{"compound": "F7Tc", "space_group": "Aea2, no. 41", "method": "HSE", "calculated band gap [eV]": 3.3}
{"compound": "Os2SiV2W", "space_group": "Cmmm, no. 65", "method": "r²SCAN", "volume [Å³/atom]": 14}
{"compound": "BaPtSn", "space_group": "P-6m2, no. 187", "system": "wavelength: 532, thickness: 10", "method": "PBEsol, for the best-conducting or the mean polarisation", "energy of the lowest plasmon for the best-conducting or the mean polarisation [eV]": 10.72}
{"compound": "CdHgSiTe4", "space_group": "I-4, no. 82", "method": "r2SCAN+rVV10", "density [g/cm³]": 6.29, "cohesive energy [eV/atom]": 2.65}
{"compound": "Se2Zr", "space_group": "R-3m, no. 166", "method": "r2SCAN+D4", "density [g/cm³]": 5.15, "energy above competing phases [meV/atom]": 8, "experimental value": "Se2Zr (P-3m1): density 5.47 g/cm³"}
{"compound": "Mo2Sc", "space_group": "Fd-3m, no. 227", "method": "phonons alone in r2SCAN, at 300 K", "mean free path of electrons at 300 K [nm]": 3.6}
{"compound": "S2Se2TaW", "space_group": "P-6m2, no. 187", "method": "anisotropic Eliashberg theory in PBEsol", "superconducting temperature by anisotropic Eliashberg theory [K]": 13.6}
{"compound": "Ba3Br4Cl4", "space_group": "C2/m, no. 12", "method": "r2SCAN+rVV10", "volume [Å³/atom]": 33}